Computed values

At the DFT-PBE level, ordered Hf0.5Zr0.5SiO4 (space group I-4m2) (-0.5% isotropic strain within the (110) plane) shows a hole effective mass (harmonic mean over directions) of 2.277 m_e, a strain-induced change in total energy of 0.627 meV atom⁻¹ and a direction-averaged in-plane stress σ_ip (positive for tension) of -1.622 GPa.